Calculated properties

| formula | space group | method | mean distance from Al to its 12 nearest neighbours [Å] |
|---|---|---|---|
| SnAlCu6 | Pmm2 | PBE | 2.650 |